DFT results

| Crystal | Space group | System | Theory | Remark | Result | experiment |
|---|---|---|---|---|---|---|
| ordered BaZn0.5Hg1.5AlGe | #5 | - | r²SCAN | - | mean interatomic distance between zinc and its 4 nearest neighbouring atoms 2.647 Å; mean interatomic distance between mercury and its 4 nearest neighbouring atoms 2.796 Å | - |
| Rb2Ag2ZrSe2Te2 | #5 | point defect Cs_Rb, 1 of 8 replaced | GGA-PBEsol | - | calculated largest energy gap near the Fermi level 1.587 eV; calculated energy gap between occupied and unoccupied states 1.587 eV | - |
| TaNi4Ga | #12 | (100) surface, d_slab = 8.5 Å | r²SCAN | - | calculated E_g 0.00 eV | - |
| YNi4Zn8 | C2/m | - | rMS-RPBEl | - | density of states N(E) averaged over approximately E_F ± 0.4 eV 0.502 states/eV per atom | - |
| Ag4CuIn | #156 | (11-20) surface, d_slab = 8.8 Å | MACE-MPA-0 (machine-learned potential) | - | surface energy σ 0.53 J m-2 | - |
| Y5Ag | #123 | (101) surface, d_slab = 13.6 Å | r²SCAN | - | density of states N(E) averaged over approximately E_F ± 0.2 eV 1.521 states/eV per atom | - |
| Sc2Ni2BiSb | #160 | point defect Sb_Sc⁰ (10-fold site), 24-atom supercell, referenced to the pure elements | r²SCAN | - | defect formation enthalpy ΔH_f 3.40 eV | - |
| Al3PSb2 | #6 | point defect v_Sb⁰ (site 2 of 4), periodic cell with 48 atoms | r²SCAN | - | average outward relaxation of the first-neighbor shell around the defect -0.182 Å; largest displacement of a host atom 0.647 Å | - |
| Hf2Al2Si2C5 | #160 | point defect Si_Al⁰ (3-fold site), 44-atom supercell, referenced to the pure elements | LDA | doubtful: it includes the strain energy of another functional's geometry | defect formation enthalpy ΔH_f 1.35 eV | - |
| Ti3Cu4Ge2 | #189 | (10-10) surface, d_slab = 10.6 Å | HISS | - | E_vac − E_F 3.63 eV | - |
| SrHN | Cmcm | - | mBEEF | - | CBM effective mass 0.37 m0 | - |
| Nb2Au12ZnNi | I4/mmm | - | GGA-PBEsol | - | heat of formation 0.06 eV per atom | - |
| BaMg5Pt2 | #71 | (010) surface, d_slab = 4.1 Å | r2SCAN+SOC | - | surface energy σ 0.81 J m-2 | - |
| A15 Cr3Ge | - | - | PBEsol+DMFT | - | largest persistent d-electron local moment in the paramagnet 0.190 μ_B; maximum instantaneous local moment of a d shell 1.960 μ_B | - |
| yttrium selenide fluoride | #194 | (10-10) surface, d_slab = 7.0 Å | HISS+SOC | - | EA 3.75 eV | - |
| Co2PdNi5 | #160 | (11-20) surface, d_slab = 6.3 Å | GGA-PBEsol | - | density of states N(E) averaged over approximately E_F ± 0.2 eV 1.492 states/eV per atom; spin polarization near the Fermi level -74.70 %; largest local magnetic moment (spin contribution) 1.954 μ_B | - |
| Mn4InCo7Si4 | #38 | middle dopant–dopant configuration | r2SCAN+rVV10 | - | density of states N(E) averaged over approximately E_F ± 0.4 eV 0.289 states/eV per atom; spin polarization near the Fermi level 30.44 %; net magnetic moment of the simulation cell (spin only) 44.01 μ_B; largest local magnetic moment (spin contribution) 3.423 μ_B | - |
| RuN2 | Pnnm | (001) surface, 5.3 Å film | WC | - | E_vac − E_F 3.73 eV | - |
| luzonite Cu3AsS4 | - | point defect Sb_S, 1 of 16 replaced | GGA-PBEsol | - | density of states N(E) averaged over approximately E_F ± 0.4 eV 0.327 states/eV per atom | - |
| Co3B | Pnma | - | GGA-PBEsol | - | magnetization M 0.84 Bohr magnetons per atom | saturation moment per atom = 0.84 μB (Fe3C type, bulk magnetic measurements) |
| 1T-SnSe2 | P-3m1 | Ca substituting for Sn, 1 in 9 | r2SCAN+D3(BJ) | - | energy of substitution -0.94 eV | - |
| ordered Mg0.4Zn0.6S0.2Se0.8 | #8 | - | HSEsol | - | calculated E_g 2.73 eV | - |
| indium orthoniobate | #13 | point defect Mo_In, 1 of 4 replaced | B3PW91 | - | calculated energy gap between occupied and unoccupied states 2.443 eV; net magnetic moment of the simulation cell (spin only) 3 μ_B; largest local magnetic moment (spin contribution) 2.456 μ_B | - |
| Ca3Ni2Ga4 | #12 | (010) surface, d_slab = 8.6 Å | GGA-PBEsol | - | E_vac − E_F 3.46 eV | - |